compound & system & functional & remark & result \\
\hline
amorphous InGaZnO4 with an OH coverage of 6.9 nm⁻² & etch step *Zn + *OH + HF(g) → *Zn-F + H2O(g) (HF turning OH into H2O, with its F going to Zn), 1.16 nm² cell & r2SCAN+rVV10 & one patch of a glass that a learned potential made; the saddle covers only part of the step; the surface is metastable, as it has a lower form & Bader charge of the reacting In at the TS 1.99 e; Bader charge of the reacting O at the TS -1.24 e; Bader charge of the reacting F at the TS -0.81 e; Bader charge of the reacting H at the TS 0.68 e \\
otherwise clean InP(111)A-2×2 & reaction C(CH3)3* → H* + CH2C(CH3)2(g) (β-hydride elimination; the group's β H atom goes to the In atom that bore the alkyl) at two bonded surface atoms (In-C(CH3)3 and bare P), 1.80 nm² cell & r2SCAN+rVV10 & the saddle covers only part of the step & net Bader charge of the reacting In atom at the saddle point 0.88 e; net Bader charge of the reacting H atom at the saddle point -0.21 e \\